compound, case, theory, remark, mean initial-state O 1s binding-energy shift (relative to the same atoms without the defect) [eV]
non-crystalline In–Ga–Zn oxide with [In]:[Ga]:[Zn] = 3:2:1, "13 O atoms (those within 4 Å of the defect) at an O vacancy holding one H (charge +1; as H on metal; the missing O was bonded to 3 In; nearest metals In at 2.0 Å, In at 2.5 Å, In at 3.2 Å, In at 3.3 Å and Ga at 3.5 Å)", r2SCAN, "not checked against measurements; a learned potential made the glass; without the cell's charged background, about 0.2 eV higher per unit of positive charge", 0.10